Calculated properties

Q: What does r²SCAN+rVV10 give for GaMe3 adsorbed on bare Au(111) (coverage 0.86 per nm², intact) (remark: this method missed its lab check; the real surface's reconstruction is left out; at best metastable, as a reacted form is lower in r2SCAN+rVV10)?
A: The adsorption energy (negative if bound) is -0.83 eV.

Q: What does rev-vdW-DF2 give for adsorbed MoI₄ on the Si-terminated (110) surface of Mo₃Si at a preadsorbed Si coverage of 8.9 atoms nm⁻² (1.35 nm² cell) (remark: this method missed its lab check on clean surfaces)?
A: The adsorption energy E_ads (negative = bound) is -2.86 eV.

Q: What does r²SCAN+rVV10 give for OH on a free-standing MoSe₂ monolayer (coverage 0.66 per nm², intact) (remark: not checked against measurements; at best metastable, as a reacted form is lower in r2SCAN+rVV10)?
A: The adsorption energy (negative if bound) is -0.60 eV.

Q: What does rev-vdW-DF2//r²SCAN+rVV10 give for Hf(NMe2)4 adsorbed on GaN(0001), with three F for every four top Ga atoms (coverage 0.95 per nm², intact) (remark: not checked against measurements; partly dissociated, with a bond stretched by over 18%; the slab has an unscreened polarization field; a bond of the surface opens)?
A: The adsorption energy (negative if bound) is -4.34 eV.